formula; symmetry; method; theoretical band gap [eV]
La-Rh-Ga compound LaRhGa; Pnma; DFT-PBE; 0.00
K2AgLuCl6; Fm-3m; hybrid DFT (HSE06); 4.96